DFT results

## rutile HfO2 (P42/mnm), +1.2% biaxial strain in the (001) plane
PBE results
(001) out-of-plane strain: -0.706 %